Q: What does r2SCAN give for the (11-20) surface of hexagonal CsVCl3 in P63/mmc (14.4 Å film) (remark: not the ground state)?
A: The electron affinity is 2.48 eV.

Task: estimate the LDA result for a freestanding sheet of bismoclite (bismuth oxychloride) (1-layer).
Answer: electron affinity 5.02 eV

Task: estimate the HISS result for the (100) surface of SnGeSSe in Pmmn (4.0 Å film).
Answer: electron affinity 3.57 eV

Task: estimate the OFR2 result for the (112̄0) surface plane of MgZrO₃ (magnesium zirconate) in R3̄ (film thickness 10.7 Å).
Answer: electron affinity 2.60 eV